fresnoite-type Ba2VSi2O8 was studied in r2SCAN meta-GGA, where its calculated Eg equals 1.88 eV.
PrCrTeO6 [P-31c] was studied in HSE06 hybrid DFT (remark: 4f levels left out), where its calculated Eg equals 4.41 eV.